We ran HSE06 on r²SCAN geometries on an O atom (bonded to 2 Ga and 1 Zn; 3.04 Å from the defect) at interstitial H (charge -1; as H on metal; nearest metals Ga at 1.6 Å, In at 2.1 Å, Zn at 2.9 Å, Zn at 3.4 Å and Zn at 3.4 Å) in amorphous multicomponent oxide with In, Ga and Zn cations in a mole ratio of 1:2:1 (remark: such values missed their lab check; a learned potential made the glass; usually not the lowest form at this charge; includes a lasting rearrangement of the glass) and found that its ¹⁷O quadrupole coupling C_Q (eQV_zz/h) is 5.96 MHz.